DFT results

Task: estimate the HSE06 with spin-orbit coupling result for BiLaO6W (Pc).
Answer: linear spin-splitting coefficient at the valence band maximum (HSE06) 0.22 eV Å, HSE06 overall share of conduction-band-edge spins along a single axis 100 %, offset of the smallest direct gap above the band gap from the HSE06 hybrid functional with spin-orbit interaction 0.34 eV, overall proportion of VBM spin polarization along one axis from HSE06 98 % and ΔE_valley (VBM, HSE06) 0.000 meV